First-principles data

r2SCAN+rVV10 gives a freestanding (100)-oriented Hf0.5Zr0.5O2 thin film 6 cation layers thick, cut from the ferroelectric orthorhombic Pca2_1 phase (polar along c, alternating Hf and Zr planes, each face with 1 × (3 O out, 2 N in) per 26 Å² cell) (remark: not checked against measurements) a cation off-centring towards the positive face, measured relative to the anions at the film centre of 0.007 Å.